Computed values

HSE06 run on rhombohedral B4C (10-11) in R-3m, half a layer of B termination above C, from the bulk band edges finished: ionization potential = 7.18 eV